DFT results

r2SCAN+SOC run on (010) F1 Hf1 S2 Tl1 surface (space group P2_1/m), 7.3 Å thick film (remark: doubtful: it includes the strain energy of another functional's geometry) finished: surface energy per unit area = 0.4 J m⁻²
LDA+SOC run on (100) Ge2 Mn1 Pd1 Sr1 surface (space group I-4m2), 4.3 Å thick film (remark: doubtful: it includes the strain energy of another functional's geometry) finished: surface energy per unit area = 1.3 J m⁻²